Calculated properties

1. thortveitite-type Mn2P2O7, Bi-for-Mn substitution (Bi_Mn), on 1 of 8 sublattice sites: DSH (remark: not the ground state) computed widest gap near the Fermi level 3.120 eV, computed gap between filled and empty levels 3.120 eV, net spin moment of the cell 36 μB, largest spin moment on one atom 4.577 μB
2. CdIn2O4 (I41/amd): hybrid DFT (HSE06) computed widest gap near the Fermi level 2.542 eV, computed gap between filled and empty levels 2.542 eV
3. Bi2O2Te (I4/mmm), Mg substituting for Bi, 25% Mg: r²SCAN+rVV10 computed widest gap near the Fermi level 0.419 eV, computed gap between filled and empty levels 0.000 eV
4. SrCa2WN4 (Pmn21), neutral vacancy on the Sr sublattice (V_Sr), 32-atom supercell: DFT (LDA) computed widest gap near the Fermi level 2.686 eV, computed gap between filled and empty levels 0.000 eV